First-principles data

a shorted capacitor of polar (Pca21) Hf0.5Zr0.5O2 (001) between Ti-ended TiN(111) electrodes, 8 cation planes thick, ordered alloy, rock-salt TiN strained to fit the film, single domain, polarization counted from cubic fluorite, with Sn in place of all the outermost cations at its top interface, polarized away from the top interface / PBEsol on r²SCAN+rVV10 geometries (remark: the same calculation in HSE06 missed its lab check; an interface reacted; the film became distorted at an interface) / electron barrier (interface that the polarization points away from): 2.34 eV / electron barrier (interface that the polarization points toward): 0.52 eV / hole barrier (interface that the polarization points away from): 1.68 eV / hole barrier (interface that the polarization points toward): 3.50 eV
MgO in Fm-3m, Li on Mg's site next to Li on Mg's site, charge 0, spin 1, about D2h symmetry, nucleus: O with 6 Mg at 2.10 to 2.17 Å, 2.77 Å from the atom with the most spin, mean of 2 alike / HSE06 (remark: HSE06, which gave the structure, may spread the hole too far) / principal ¹⁷O hyperfine value (smallest in size): 3.08 MHz / principal ¹⁷O hyperfine value (middle in size): 3.10 MHz / principal ¹⁷O hyperfine value (largest in size): -26.5 MHz / core-polarization part of the isotropic ¹⁷O hyperfine coupling: 8.30 MHz
amorphous In-Ga-Zn-O (In:Ga:Zn = 1:1:4), O atom (bonded to 4 Zn; 3.11 Å from the defect) at interstitial H (charge -1; as a hydroxyl; nearest metals Zn at 2.3 Å, Zn at 2.5 Å, Zn at 2.5 Å, Zn at 2.6 Å and Zn at 2.9 Å) / HSE06 on r²SCAN geometries (remark: such values missed their lab check; a learned potential made the glass; metals trap two of the electrons, and in HSE06 such forms are almost never as stable as charge +1; includes a lasting rearrangement of the glass) / quadrupole coupling C_Q of ¹⁷O: -1.98 MHz
MoSi2 in I4/mmm, In migration by the vacancy mechanism, on Si's site, paired with a vacancy of Si / optB86b-vdW on r²SCAN geometries (remark: not checked against measurements; may not be converged with the cell's size) / solute-vacancy binding energy (positive if they attract): 0.22 eV
bilayer GaSe-type Ga₂SeTe, AbbA CbbC stacking, top layer flipped relative to the bottom one so that Te faces Te, top layer Te-Ga-Ga-Se from the bottom, sites lettered from the bottom, anions in capitals / HSE06-D3(BJ) on r²SCAN+rVV10 geometries (remark: not checked against measurements; sensitive to the layer spacing, which this method didn't relax) / energy relative to AbbA BaaB stacking: 9.24 meV per unit cell
hydroxylated monoclinic HfO2(-111), with 2.3 terminal OH and 2.3 bridging OH per nm², I atom (bonded to Ti) of intact adsorbed TiI4, coverage 0.76 per nm² / r²SCAN ΔSCF on r²SCAN+rVV10 geometries (remark: its lab check passed, but had no case like this; a bond of the surface opens) / core-level I 3d5/2 binding energy (from the vacuum level of the adsorbate-free surface, calibrated to one measured line): 624.56 eV
monoclinic ZrO2 in P21/c, Al on Zr's site next to Sc on Zr's site, charge -1, spin 1/2, about C1 symmetry, nucleus: Zr with 7 O at 2.05 to 2.31 Å, 2.31 Å from the atom with the most spin / DD-PBE0 on HSE06 geometries (remark: this charge is never the stable one; the isotropic part lacks core polarization) / axial ⁹¹Zr hyperfine coupling b (A∥ = a + 2b): 0.56 MHz
hexagonal tantalum nitride (TaN) in No. 189, B trapped at a vacancy of Ta, the lowest of the inequivalent Ta sites / r²SCAN+rVV10 on rescaled r²SCAN geometries (remark: not checked against measurements; includes the vacancy's move to another kind of site) / log10 of the vacancies per host atom needed to trap half of the B (100 °C): -33.9 / log10 of the vacancies per host atom needed to trap half of the B (400 °C): -18.9 / log10 of the vacancies per host atom needed to trap half of the B (800 °C): -11.9
clean Pt(111), reacted HCl (split into Cl (on Pt) and H (on Pt)), coverage 0.94 per nm² / r²SCAN on r²SCAN+rVV10 geometries (remark: other products may be lower) / work function with the adsorbate: 5.59 eV
H₂O on Ir(211) precovered with C5HF6O2 (hfac) at 1.6 per nm², 1.82 nm² cell, hfac: hexafluoroacetylacetonate / r²SCAN+rVV10//rev-vdW-DF2 (remark: the same calculation in rev-vdW-DF2 missed its lab check on clean surfaces; the clean surface's cell may differ in width) / change in adsorption energy from the clean surface (positive if weaker): -0.42 eV
a-In-Zn-O (cation ratio In:Zn = 1:1), Zn atom (bonded to 4 O at 1.88 to 2.14 Å), defect-free, quenched sample 5 / LAK on r²SCAN geometries (remark: such values missed their lab check; a learned potential made the glass) / quadrupole coupling C_Q of ⁶⁷Zn: 26.7 MHz
V_O+NH defect near the interface of orthorhombic-phase Hf₀.₅Zr₀.₅O₂(100) on amorphous Al₂O₃, 0.0 Å into the amorphous Al2O3 from interface 1 / r2SCAN (remark: one site in one model; this method missed its lab check) / N-H bond length (charge state 0): 1.026 Å / harmonic N-H stretch wavenumber (charge state 0): 3266 cm-1 / anharmonic N-H stretch wavenumber (charge state 0): 3053 cm-1 / harmonic N-D stretch wavenumber (charge state 0): 2386 cm-1 / anharmonic N-D stretch wavenumber (charge state 0): 2273 cm-1
ligand exchange in water ([Fe(C₂H₃O₂)(H₂O)₅]⁺ + C₂H₃O₂⁻ ⇄ [Fe(C₂H₃O₂)₂(H₂O)₄] + H₂O), ligand, in any protonation state: acetate / PBE0-D3(BJ)/SMD//B3LYP-D4 with no outer waters (remark: the same calculation in ωB97M-V/SMD missed its lab check; the method's mean absolute error on like measurements is 10.0 log units) / log10 of the binding constant at 25 °C: 5.7
reaction Rh(EtCp)(cod)* → Rh(cyclo[C(CHCH3)CHCHCHCH])(cod)* + H* on Rh(100), cod: 1,5-cyclooctadiene / harmonic transition-state theory on rev-vdW-DF2 (remark: this method missed its lab check on barriers) / log10 of the reaction probability per collision from the gas (300 °C): 0.0
Ge-substituted BAs (F-43m, 1.56% Ge occupancy on the As site, 5.7×10²⁰ cm⁻³), periodic array of neutral dopants, at the undoped r2SCAN lattice, no spin-orbit coupling / HSE06 on r²SCAN geometries (remark: not checked against measurements) / number of free holes per dopant: 1 / theoretical band gap of the undoped host: 1.826 eV
gas-phase protolysis Ru(C2H5)Cp(CO)2 + CH3OH → Ru(CH3O)Cp(CO)2 + C2H6 / transition-state theory with Eckart tunneling on ωB97M-V//ωB97X-D3(BJ) (remark: this method missed its lab check on rates; part of the path wasn't followed, so the barrier may be higher) / log10 of the reaction probability per collision (100 °C, high-pressure limit): -26.9 / log10 of the reaction probability per collision (200 °C, high-pressure limit): -22.6 / log10 of the reaction probability per collision (300 °C, high-pressure limit): -19.7 / log10 of the reaction probability per collision (400 °C, high-pressure limit): -17.7
gas-phase ion-pair formation e⁻ + Co(CO)(NO)(NMe3) → Co(CO)(NMe3)⁺ + NO⁻ + e⁻ / r²SCAN-D4//ωB97X-D3(BJ) (remark: not checked against measurements) / thermochemical threshold energy at 0 K: 8.00 eV
3C-silicon carbide, Si self-interstitial (Siᵢ), 3C polytype, charge 0, C2v symmetry / r2SCAN / bond length Si-C (the shortest at the defect): 1.770 Å / net spin moment: 0 μB
reaction H2* + Cl* → HCl* + H* on Ni/Si-terminated NiSi(010) (axes b < a < c) / harmonic transition-state theory on RPBE//rev-vdW-DF2 / log10 of the forward rate constant in s⁻¹ (200 °C, per site at unit coverages): 3.9 / log10 of the forward rate constant in s⁻¹ (300 °C, per site at unit coverages): 5.3 / log10 of the forward rate constant in s⁻¹ (400 °C, per site at unit coverages): 6.3 / log10 of the backward rate constant in s⁻¹ (300 °C, per site at unit coverages): 10.1
2H-tungsten diselenide, Re-for-W substitution (Re_W), net spin 1 μB at charge 0 and 0 μB at charge -1 / HSE06 (remark: such values missed their lab check) / relaxation energy (charge 0, from the geometry of charge -1): 0.21 eV / Huang Rhys factor (charge 0, from the geometry of charge -1): 15 / effective phonon energy (charge 0, along the 0/-1 configuration coordinate): 14 meV / relaxation energy (charge -1, from the geometry of charge 0): 0.18 eV / Huang Rhys factor (charge -1, from the geometry of charge 0): 12 / effective phonon energy (charge -1, along the 0/-1 configuration coordinate): 15 meV
diffusion of the pair of substitutional Cu and a vacancy on Al sites along the Σ5 (310)[001] symmetric tilt grain boundary in CsCl-type IrAl / r2SCAN (remark: not checked against measurements) / migration barrier (along [001]): 1.39 eV / migration barrier (along [1-30]): 4.49 eV / migration barrier in the easiest direction minus the bulk's: -1.23 eV / migration barrier in the easiest direction minus the bulk's, plus the segregation energy: -0.59 eV
nitrogen on the oxygen site near the interface of SiO₂ on polar-face GaN, 6.0 Å into the amorphous SiO2 from interface 2, the N face, (000-1), of GaN against SiO2, at a site bonded to 2 Si, Fermi level at the VBM of GaN, against N2 molecules and O2 molecules / HSE06 (remark: one site in one model; a lower electronic state wasn't relaxed; includes a wider rearrangement of the stack; not converged with the cell's size; not checked against measurements) / formation energy (charge +3): 1.80 eV
OH-terminated amorphous SiO₂ (4.1 OH nm⁻²), band of the symmetric Si-O stretch of O bonded to Mo and Si (mixed with the Si-O stretch of O bonded to Mo and Si; Mo-O stretch of O bonded to Mo and Si; one mode per cell) at the reacting site after the step O-H* + (O)2MoCl3* → (O)3MoCl2* + HCl (earlier: MoCl5 binds at O-H and loses Cl as HCl, then the grafted group loses Cl as HCl to another O-H), 1.5 nm² cell / PBEsol (remark: one small patch, and a learned potential made the glass; the product may have lower forms) / mean length of the stretching bonds: 1.648 Å
amorphous In-Ga-Zn-O (In:Ga:Zn = 1:1:2), O atom (bonded to 3 In and 1 Zn; 3.55 Å from the defect) at an O vacancy (charge 0; the missing O was bonded to 1 In, 1 Ga and 2 Zn; nearest metals Zn at 1.8 Å, In at 1.9 Å, Zn at 1.9 Å, Ga at 2.5 Å and Zn at 3.4 Å) / r2SCAN (remark: such values missed their lab check; a learned potential made the glass; the sign means little, as η is near 1) / quadrupole coupling C_Q of ¹⁷O: -1.36 MHz / field-gradient asymmetry η: 0.91
NiSi2 in Fm-3m, C trapped at a vacancy of Ni, C next to 4 Si, including the vacancy's formation, C taken from CH4 with release of H2, removed Ni referred to the pure element / PBEsol on rescaled r²SCAN geometries (remark: not checked against measurements) / solution energy (without zero-point energy): 5.59 eV / solution energy (with zero-point energy from r2SCAN): 5.05 eV
HfCp2Cl2 adsorbed on Hf/N-terminated HfN(100) / optB88-vdW//rev-vdW-DF2 (remark: the same calculation in rev-vdW-DF2 missed its lab check on binding energies) / harmonic free energy of adsorption at 10 Pa (200 °C): -0.67 eV / harmonic free energy of adsorption at 10 Pa (300 °C): -0.39 eV / harmonic free energy of adsorption at 10 Pa (400 °C): -0.13 eV
rhombohedral LaAlO3 in R-3c, Co on Al's site, charge 0, atom: O with 1 Al at 1.92 Å, 1 Co at 1.92 Å and 4 La at 2.48 to 2.87 Å, 1.9 Å from the defect / r2SCAN / Bader charge of O (ground state): -1.37 e / change in the Bader charge of O (from the perfect crystal): 0.18 e
perovskite SrTiO3 with 6 Pb for Sr in 8 formula units, one quasi-random cell, stress-free, space group P4mm, pseudocubic axes a ≤ b ≤ c, single domain at 0 K and fixed strain / r²SCAN+rVV10 with PBEsol's Born charges and ε∞ (remark: this method missed its lab check; the cell is polar, so this may be a frozen ferroelectric's response; omits the quantum motion that keeps real SrTiO3 non-polar) / permittivity between fields of ±1 MV/cm (along b): 148 / polarization induced by 1 MV/cm (along b): 13.02 μC/cm² / energy density stored at 1 MV/cm (along b): 6.31 J/cm³
β-Si3N4(0001) with 6.0 NH2 and 6.0 NH per nm², reaction Si-N-H* + Ti(NMe2)4 → Si-N-Ti(NMe2)3* + HNMe2 (next cycle's ligand exchange; following N-H* + SiCl4 → N-SiCl3* + HCl and then N-SiCl3* + NH3 → N-SiCl2(NH2)* + HCl and then N-SiCl2(NH2)* + NH3 → N-SiCl(NH2)2* + HCl and then N-SiCl(NH2)2* + NH3 → N-Si(NH2)3* + HCl; the grafted Si is bonded to one NH of the surface), 1.50 nm² cell / transition-state theory on HSE06-D3(BJ)//r²SCAN+rVV10 (remark: r2SCAN+rVV10 missed its lab check on barriers) / log10 of the rate constant of crossing the barrier in s⁻¹ (from the adsorbed state, 100 °C): 3.5 / log10 of the rate constant of crossing the barrier in s⁻¹ (from the adsorbed state, 200 °C): 5.3 / log10 of the rate constant of crossing the barrier in s⁻¹ (from the adsorbed state, 300 °C): 6.5 / log10 of the rate constant of crossing the barrier in s⁻¹ (from the adsorbed state, 400 °C): 7.3
2H-aluminum nitride, Co-for-Al substitution (Co_Al), charge -2, spin 1, about C1 symmetry, nucleus: N with 3 Al at 1.81 Å and 1 Co at 2.14 Å, 2.14 Å from the atom with the most spin / r²SCAN on HSE06 geometries / quadrupole coupling eQVzz/h of ¹⁴N: 0.50 MHz / net spin on the atom (in its Voronoi cell): 0.009 electrons
crystalline InP (F-43m) containing 6.25 Y_In impurities per hundred In sites (1.2×10²¹ cm⁻³), periodic array of neutral dopants, at the undoped r2SCAN+rVV10 lattice, no spin-orbit coupling / LAK on r²SCAN geometries (remark: the same calculation in HSE06 missed its lab check) / theoretical change in the band gap on doping (between the host-like band edges): 0.242 eV
4H-SiC(11-20)/SiO₂ interface structure, C atom (bonded to 1 H at 1.10 Å and 3 Si at 1.85 to 1.86 Å; bonded to the added H; 0.7 Å into the 4H-SiC from the interface) at a Si vacancy with added 2 H (charge -1; spin moment 1 μB; 2.1 Å into the 4H-SiC from the interface) in a stack / PBEsol ΔSCF on HSE06 geometries (remark: atoms' shifts narrowly missed their lab check; one small model of the interface; the mean of any spin-split line) / core-level C 1s binding-energy shift (relative to the same atom without the defect): -0.62 eV